DFT results

PBEsol on HSE06 geometries predicts that the Ti–Zr complex (Ti_Hf–Zr_Hf) in monoclinic hafnium oxide (P21/c) (charge +1, spin 1/2, about C1 symmetry, nucleus: Ti with 7 O at 1.88 to 2.24 Å, part of the defect, 2.06 Å from the atom with the most spin) (remark: transition-metal guests' couplings missed their lab check; the orbital term is left out, and may be large) has an axial component of the ⁴⁷Ti hyperfine tensor, (A∥ − a_iso)/2 of -0.15 MHz.
HSE06 predicts that Mg on Ti's site next to a vacancy of O in rutile TiO2 (P42/mnm) (charge -1, spin 1/2, about C1 symmetry, nucleus: Ti with 6 O at 1.88 to 2.02 Å, 2.93 Å from the atom with the most spin) (remark: hardly checked against measurements for such a metal; the orbital term is left out, and may be large) has an axial component of the ⁴⁷Ti hyperfine tensor, (A∥ − a_iso)/2 of -0.71 MHz.
DD-PBE0 on HSE06 geometries predicts that the Si–Ti complex (Si_N–Ti_Si) in beta-silicon nitride (charge +3, spin 1, on the N site with 3 Si at a mean 1.74 Å, about Cs symmetry, nucleus: Ti with 6 N at 2.47 to 2.61 Å and 3 Si at 2.71 to 2.80 Å, part of the defect and with the most spin) (remark: transition-metal guests' couplings missed their lab check; the orbital term is left out, and may be large) has an axial component of the ⁴⁷Ti hyperfine tensor, (A∥ − a_iso)/2 of -4.29 MHz.
DD-PBE0 on HSE06 geometries predicts that Mo at the Ti position in tetragonal strontium titanate (I4/mcm) (charge 0, spin 1, about C4h symmetry, nucleus: Ti with 6 O at 1.93 to 2.00 Å, 3.93 Å from the atom with the most spin, mean of 4 alike) (remark: hardly checked against measurements for such a metal; some of the distortion may be the host's own; the orbital term is left out, and may be large) has an axial component of the ⁴⁷Ti hyperfine tensor, (A∥ − a_iso)/2 of 0.32 MHz.
HSE06 predicts that the Ti–C complex (Ti_Si–C_i) in 4H-silicon carbide (4H polytype, charge +1, spin 1/2, on the quasi-cubic site of Si, about Cs symmetry, nucleus: Ti with 6 C at 1.98 to 2.59 Å, part of the defect, 2.31 Å from the atom with the most spin) (remark: transition-metal guests' couplings missed their lab check; this charge is never the stable one; the orbital term is left out, and may be large) has an axial component of the ⁴⁷Ti hyperfine tensor, (A∥ − a_iso)/2 of 4.36 MHz.